Formula & Symmetry & Case & Functional & Result & experimental value \\
\hline
Hf2ZrSnO8 & Pmmm & - & r2SCAN+rVV10 & effective mass of electrons 0.44 mₑ & - \\
InGaAs2 & P3m1 & (11-20) surface, 6.2 Å film & HSE06 & theoretical band gap 1.50 eV & Ga0.5In0.5As (alloy): band gap = 0.8 eV (polycrystal, 100 K, direct, n = 5e16 to 2.5e18 cm-3, photoconductivity) \\
MnMoN$_2$ & P6$_3$/mmc & - & LDA & net magnetic moment μ 0.53 μ_B/atom & - \\
ZrSi2 & Cmcm & (001) surface, 9.2 Å film & r²SCAN & electron work function 4.35 eV & ZrSi2 (Cmcm): work function = 4.1 eV \\